Calculated properties

Sn3W2O9 [P21/c]
functional: DD-r2SCANH with spin-orbit coupling
theoretical bandgap energy: 4.20 eV

Ag2 Na1 S3 Se1 Ta1 [#31]
functional: r2SCAN+rVV10
net spin moment: 0.00 μ_B/atom

Ag3 Li1 [#194], spin-orbit: if heavy
functional: phonons alone in r2SCAN, at 300 K
phonon-limited electrical resistivity at 300 K (r2SCAN, including any spin-orbit correction): 4.31 μΩ cm
r2SCAN electron mean free path at 300 K, including any spin-orbit correction: 24.4 nm

TlSn2Br5 [P21/c]
functional: HSE06
theoretical bandgap energy: 3.24 eV

TiNiSi [F-43m]
functional: HSE06
theoretical bandgap energy: 1.03 eV

(113) Sb2 Te3 Zn4 surface [#115]
functional: r2SCAN+rVV10
surface energy per unit area: 0.49 J/m^2

Y5Bi2O6F9 [Cmc21]
functional: HSE06
theoretical lowest direct bandgap: 4.81 eV

N4 P2 Zn1 [#82]
functional: r2SCAN
atomic volume: 10.5 Å3/atom

As4 Hf2 K1 Te8 Zr6 [#164]
functional: r2SCAN, from the Fermi surface
mean intraband plasma frequency: 3.01 eV

B2 Cs1 Li11 O16 P6 [#44]
functional: r2SCAN+rVV10
atomic volume: 12.8 Å3/atom

Cu2 Ta1 Te4 Tl1 [#5], temperature: 300
functional: r2SCAN+rVV10
lattice contribution to the thermal conductivity at 300 K, maximized over direction (Boltzmann equation, r2SCAN functional): 0.38 W m⁻¹ K⁻¹
mean κ$_{lat}$ at 300 K with no phonon–isotope scattering (r2SCAN phonon BTE): 0.28 W m⁻¹ K⁻¹
Γ$_{4ph}$/Γ$_{total}$ of heat-carrying phonons at 300 K (r2SCAN, BTE): 23.0 %
phonon mean free path at which the normalized cumulative κ$_L$ reaches 0.5 (BTE with r2SCAN, T = 300 K): 2.8 nm
aa component of the lattice thermal conductivity tensor at 300 K (BTE with r2SCAN force constants): 0.17 W m⁻¹ K⁻¹
κ$_L$ along b at 300 K (r2SCAN, phonon BTE): 0.38 W m⁻¹ K⁻¹

Ga2 Ge1 Mg1 N4 [#31]
functional: HSE06
theoretical bandgap energy: 3.63 eV

Ge5P6Se5 [Pm]
functional: HSE06
theoretical bandgap energy: 0.68 eV

Al3 Cu12 Fe1 S16 [#217]
functional: r2SCAN
E$_f$: -0.57 eV atom⁻¹

Cr2 Ni1 O7 [#62]
functional: r2SCAN+U
ρ$_{calc}$: 2.81 g/cm^3
energy relative to the most stable decomposition products: 21 meV atom⁻¹

Cu3 Ge3 P6 Sn2 [#217]
functional: HSE06
E$_f$: -0.06 eV atom⁻¹

B6 Ti5 [#65]
functional: r2SCAN
net spin moment: 0.00 μ_B/atom

BePt4S5 [P-4m2]
functional: r2SCAN
atomic volume: 17.8 Å3/atom

As6 Bi3 Sn1 [#160]
functional: r2SCAN+rVV10
transport spin polarization (negative if minority spins dominate): 0.00 %
rms Fermi velocity: 5.76 10⁵ m/s
lowest plasma frequency ω$_p$ along any direction: 2.55 eV
electron mean free path–resistivity product λρ_0: 39.2 10⁻¹⁶ Ω m²
ρ$_{0λ}$ along the optimal transport axis: 34.8 10⁻¹⁶ Ω m²
ρ$_{0λ}$ along the worst transport axis: 52.3 10⁻¹⁶ Ω m²

BiAsO3 [Pnn2]
functional: r2SCAN+D4
remark: without LO-TO splitting
ω$_{max}$(Γ): 741 cm⁻¹

Al1 Ca1 Li1 Mg1 S4 [#7]
functional: PBEsol
ρ$_{calc}$: 2.46 g/cm^3
energy relative to the most stable decomposition products: 82 meV atom⁻¹

MnRuSn [Pnma], (101) surface
functional: r2SCAN
surface energy per unit area: 1.27 J/m^2

corundum-type Co$_2$O$_3$, element: O, hole: whole
functional: r2SCAN, with a whole hole
O K-edge energy at the first inflection point (full core hole): 530.6 eV
photon energy of the first O K-edge NEXAFS peak (FCH): 531.1 eV
X-ray absorption cross section at the first maximum of the oxygen K edge in the full-core-hole approximation: 1.555 Mb
position of the oxygen K-edge absorption maximum in the full core-hole (FCH) approximation: 531.1 eV

Sr2Nb2O7 [Ima2]
functional: DD-r2SCANH with spin-orbit coupling
difference between the lowest direct and fundamental band gaps (E$_{dir}$ − E$_g$) in DD-r2SCANH: 0.21 eV